formula; case; theory; remark; formation energy of the O-deficient interface from the stoichiometric one, referenced to O2 at 0 K without correction [eV per O removed]
short-circuited Mo(110)/Hf0.5Zr0.5O2(001)/Mo(110) capacitor with a polar Pca2_1 film; 8 cation planes thick, ordered alloy, bcc Mo strained to fit the film, abrupt single-domain model, polarization counted from cubic fluorite, with 1/2 O removed for each outermost cation at its top interface, polarized away from the top interface; PBEsol with a finer k-mesh on r²SCAN+rVV10 geometries; "not checked against measurements; includes any change in the interface's reconstruction"; 4.23
short-circuited Ru(0001)/Hf0.5Zr0.5O2(111)/Ru(0001) capacitor with a polar Pca2_1 film; 6 cation planes thick, ordered alloy, hcp Ru strained to fit the film, abrupt single-domain model, polarization counted from cubic fluorite, with 1/2 O removed for each outermost cation at its top interface, polarized away from the top interface; PBEsol on r²SCAN+rVV10 geometries; "not checked against measurements; includes any change in the interface's reconstruction"; 3.71